Calculated properties

Formula & Symmetry & System & Theory & Remark & Result \\
\hline
amorphous 3:2:1 indium-gallium-zinc oxide & - & In atom (bonded to 6 O at 2.04 to 2.35 Å) (the higher in coupling of 2 such), no defects, quench #5 & HSE06 on r2SCAN geometries & such values missed their lab check, which had only other elements; a learned potential made the glass & ¹¹⁵In quadrupolar coupling constant C_Q 296 MHz \\
β-Si$_{3}$N$_{4}$(0001) with surface densities of 6.0 nm⁻² for NH$_{2}$ and 6.0 nm⁻² for NH & - & band of the antisymmetric Si-Cl stretch of Cl bonded to Si (one mode per cell) at the reacting site after the step N-H* + SiHCl3 → N-SiHCl2* + HCl, cell area 1.5 nm² & PBEsol & such values missed their lab check in r2SCAN+rVV10; the product may have lower forms; less sure, as it couples to atoms that were held & ω$_{harm}$ 537 cm-1 \\
elementary step CH$_{3}$CH$_{2}$CH$_{2}$* + * → CH$_{3}$CHCH$_{2}$* + H* on Mo$_{5}$Si$_{3}$(110) with Si termination & - & - & rev-vdW-DF2 & - & stretched C-H bond length in the TS geometry (bond breaking) 1.56 Å; magnitude of the imaginary frequency at the transition state in the rigid-slab approximation 940 cm-1; Q$_{ads}$^TS (Bader, net) -0.86 e; zero-point vibrational energy correction to the forward reaction barrier -0.13 eV \\
prereaction complex for the ligand exchange Mo(C$_{2}$H$_{5}$)Cl$_{3}$(g) + Zn(C$_{2}$H$_{5}$)$_{2}$(g) → Mo(C$_{2}$H$_{5}$)$_{2}$Cl$_{2}$(g) + Zn(C$_{2}$H$_{5}$)Cl(g) & - & in the S = 1 spin state & PBE0-D3(BJ)//ωB97X-D3(BJ) (ωB97X-V for some structures) & not checked against measurements & enthalpy minus the summed enthalpies of the isolated reactants, all at 298 K -33.0 kJ/mol \\
Y on Hf's site near the interface of amorphous HfO2 on amorphous InGaZn4O7 & - & 0.7 Å into the amorphous HfO2 from interface 1, at a site bonded to 5 O & TASK & one site in one model; involves a charge at which the stack's own anions bond to each other; the same calculation in HSE06 missed its lab check & thermodynamic transition level ε(+1/-1) relative to the valence band maximum of amorphous InGaZn$_{4}$O$_{7}$ 0.64 eV \\
CH$_{3}$O* dissociating to HCHO* + H* on Al/Cu-terminated θ-CuAl$_{2}$(101) & - & - & rev-vdW-DF2 & this method missed its lab check & activation barrier relative to the adsorbed reactant 1.70 eV \\
CH$_{3}$CHCHC/Ir(100) & - & - & RPBE//rev-vdW-DF2 & the same calculation in rev-vdW-DF2 missed its lab check & ΔE$_{form}$ (ref. CH$_{4}$(g) and H$_{2}$(g)) 3.97 eV \\
B-substituted InGaZnO$_{4}$ (R3m, 11.1% of the In sublattice, 1.4×10²¹ cm⁻³) & - & layered Ga/Zn ordering, periodically repeated neutral impurities of C$_{s}$ symmetry, r2SCAN lattice of the pure host crystal, spin-orbit coupling not included & HSE06 on r2SCAN geometries & not checked against measurements; another form is close in energy, and other methods may prefer it & Ω$_{cell}$ × rms electron–dopant matrix element M$_{kk}$′ for k and k′ 0.73 Å⁻¹ apart at 1.51 eV from the band edge 89 eV Å³ \\
bare Ta(110) & - & surface Ta atom (bonded to 9 Ta, and to O and N of the adsorbate; 0.2 Å above the adsorbate-free surface's top heavy atom) beside reacted NO (split into N (on Ta) and O (on Ta)), coverage 0.81 per nm² & r2SCAN ΔSCF on r2SCAN+rVV10 geometries & other products may be lower & BE(Ta 4f7/2) relative to the Fermi edge with single-line experimental calibration 22.45 eV; ΔBE(Ta 4f7/2) vs. the substrate peak 0.88 eV; Ta 4f7/2 CLS in the initial-state approximation, relative to the substrate peak 0.85 eV; screening component of the substrate-referenced tantalum 4f7/2 binding-energy shift 0.03 eV \\
Si(CH$_{3}$)$_{2}$(OH)–OH + H$_{3}$O⁺(aq) (Si–O acid hydrolysis, low-k OSG cluster model) & - & 3 extra explicit H2O, [etchant] = 1 M, associative pathway & PBE0-D3(BJ)/SMD//B3LYP-D4 & this method missed its lab check; probably too high, as the hydronium must stay beside the bond & free energy of the pre-reaction complex with respect to the isolated reactants at 25 °C 23.0 kJ/mol; ΔG(INT) vs. separated reactants (adduct, 25 °C) 78.4 kJ/mol; product-complex free energy at 25 °C, referenced to the free reactants 22.2 kJ/mol \\
m-ZrO$_{2}$ & - & Ga$_{Zr}$ center, charge 0, spin 1/2, about C1 symmetry, nucleus: Zr with 7 O at 2.03 to 2.28 Å, 2.28 Å from the atom with the most spin & HSE06 & a lower, rearranged state exists & Voronoi spin population of the atom -0.011 electrons; PAW-sphere s spin population of the atom -0.002 electrons; PAW-sphere p spin population of the atom -0.001 electrons; d contribution to the site's PAW-sphere spin magnetisation -0.008 electrons \\
cubic HfN & #225 & sheared along [11$\bar{2}$] on (111), cell otherwise free to relax & PBEsol & past the first instability in r2SCAN & true (Cauchy) shear stress when sheared by 28% 40.9 GPa; true (Cauchy) shear stress when sheared by 31.5% 42.6 GPa; true (Cauchy) shear stress when sheared by 35% 44.0 GPa; true (Cauchy) shear stress when sheared by 38.5% 45.1 GPa; true (Cauchy) shear stress when sheared by 42% 45.3 GPa; true (Cauchy) shear stress when sheared by 45.5% 45.0 GPa \\
the reaction NiCl2(g) + HCOOH(g) → Ni(s) + CO2(g) + 2 HCl(g) & - & - & optB88-vdW//rev-vdW-DF2 & this method missed its lab check, putting depositions too far uphill & electronic energy of reaction -1.30 eV; reaction free energy ΔG(T = 200 °C, p$_{i}$ = 1 bar for each gas) -1.88 eV; reaction free energy ΔG(T = 300 °C, p$_{i}$ = 1 bar for each gas) -1.96 eV; reaction free energy ΔG(T = 400 °C, p$_{i}$ = 1 bar for each gas) -2.05 eV \\
reaction Sc(MeCp)3* → Sc(cyclo[C(CH2)CHCHCHCH])(MeCp)2* + H* on Al/Sc-terminated Al3Sc(111) precovered with 3.4 C2H5 per nm² & - & surface cell area 2.03 nm² & rev-vdW-DF2 & this method missed its lab check on clean surfaces' barriers; the surface itself rearranges; the layer rearranges into a higher form than its reference, and a lower one may exist & activation barrier relative to the adsorbed reactant 1.02 eV; transition-state destabilisation relative to the clean surface, both energies referenced to the gas (positive = less stable) 0.69 eV \\
Al7BN8 & Cm & Cr on B's site, an ordered alloy & HSE06 & less sure for a partly filled d or f shell; the host's gap may be too narrow; this method missed its lab check & E(+/0) - E$_{VBM}$ 1.95 eV; donor ionization energy (+/0) 3.09 eV; acceptor ionization energy (0/-) 2.98 eV; E$_{CBM}$ - E(0/-) 2.07 eV \\
amorphous 1:1:4 indium-gallium-zinc oxide & - & Zn atom (bonded to 4 O; 3.98 Å from the defect) at interstitial H (charge +1; as a hydroxyl; nearest metals Zn at 2.3 Å, Ga at 2.4 Å, Zn at 2.5 Å, Ga at 2.6 Å and Zn at 3.1 Å) & r2SCAN & not checked against measurements; a learned potential made the glass; includes a lasting rearrangement of the glass; without the cell's charged background, about 0.2 eV higher per unit of positive charge; with the core hole its sign may differ & initial-state Zn 1s binding energy relative to the average for zinc in the defect-free film -0.09 eV; defect-induced initial-state shift in the Zn 1s binding energy of the same atom 0.01 eV \\
the reaction HI* → H* + I* on Si-terminated tetragonal WSi2(112) precovered with 14.5 O per nm² & - & 1.24 nm² cell & harmonic transition-state theory on optB88-vdW//rev-vdW-DF2 & the same calculation in rev-vdW-DF2 missed its lab check on clean surfaces' barriers; the surface itself rearranges; the layer has a lower arrangement that the search missed; the barrier may be too high, as the path starts above the reactants' lowest state; the layer rearranges into a higher form than its reference, and a lower one may exist; may include a further rebuilding of the surface & log10 of the forward rate constant in s⁻¹ at 200 °C -9.8; log10 of the forward rate constant in s⁻¹ at 300 °C -5.9; log10 of the forward rate constant in s⁻¹ at 400 °C -3.1 \\
the reaction CH3CHCH* → CH2CHCH* + H* on Al-terminated Ni2Al3(10-11) & - & - & RPBE//rev-vdW-DF2 & not checked against measurements & surface reaction energy ΔE, each adsorbate in its own cell -0.40 eV \\
wurtzite GaN & P63mc & Al on Ga's site next to Ca on Ga's site, charge +1, spin 1, about C1 symmetry, nucleus: N with 3 Ga at 1.96 to 1.98 Å and 1 Ca at 2.26 Å, 3.84 Å from the atom with the most spin & HSE06 & - & PAW-sphere p spin population of the atom 0.493 electrons \\
cubic Y2O3 & Ia-3 & Hf on Y's site, on the Y site with 6 O neighbours at a mean 2.28 Å, net spin 1 μB at charge 0 and 0 μB at charge -1, in a metastable form at charge -1 & r2SCAN & a lower electronic state was found; one charge would lose its carrier to a band; the host also self-traps holes; such values missed their lab check & emission linewidth at 0 K for hole capture by the -1 charge state 0.47 eV \\
3C-SiC & F-43m & Pt on Si's site, 3C polytype, charge 0, spin 1, about Cs symmetry, nucleus: C with 3 Si at 1.85 to 1.89 Å and 1 Pt at 2.04 Å, 2.04 Å from the atom with the most spin & HSE06 & the ground state is unsure & A$_{iso}$(¹³C) 7.69 MHz; ¹³C anisotropic hyperfine parameter b (A∥ = a + 2b) 6.85 MHz; Voronoi spin population of the atom 0.179 electrons; PAW-sphere s spin population of the atom 0.005 electrons; PAW-sphere p spin population of the atom 0.085 electrons \\
tetragonal (P42/nmc) Hf$_{0.5}$Zr$_{0.5}$O$_{2}$:Ta,N with Ta at a cation-site fraction of 12.5% and N at an anion-site fraction of 6.25% & - & unstressed, disorder represented by a single Hf$_{14}$Zr$_{14}$Ta$_{4}$O$_{60}$N$_{4}$ quasirandom cell & r2SCAN & the same calculation in r2SCAN+rVV10 missed its lab check & relative energy (polar Pca2_1 phase = 0) 52.6 meV per formula unit \\
Si(100)-(2×1):H surface (initially one H per dimer atom) with HF added at a coverage of 2.5 nm⁻² & - & recoil ejection of H from the surface, H atom 0.31 Å below the topmost atom, with 1 H-Si bond to the surface, recoil along the outward surface normal, 1.18 nm² cell, 0 K & r2SCAN molecular dynamics & this method missed its lab check on differences between elements' cohesive energies & E$_{th}$ for recoil ejection 3.61 eV; ratio of threshold recoil energy to frozen-atom removal energy 1.03 \\
diamond-cubic Ge & Fd-3m & Al on Ge's site next to S on Ge's site, in its lowest form at each charge & HSE06 & - & defect relaxation volume for q = 0 4.6 Å^3; biaxial strain coefficient of the formation energy, (001) plane, tensile strain positive, charge state q = 0 -27 meV/%; strain derivative of the defect formation energy for uniaxial stress along [110] (tensile strain positive), charge state 0, minimum over defect orientations -34 meV/%; dE_f/dε for uniaxial stress ∥ [110] (ε > 0 in tension, q = 0, max. over orientations) 7 meV/% \\